Task: estimate the optB88-vdW//rev-vdW-DF2 result for CH2 adsorbed on Ru(0001) precovered with 5.9 CH3 per nm² (1.02 nm² cell) (remark: the same calculation in rev-vdW-DF2 missed its lab check on clean surfaces).
Answer: formation energy (reference species: CH$_4$(g), H$_2$(g)) 0.71 eV and adsorption energy relative to that on the clean surface (positive = destabilized) 0.20 eV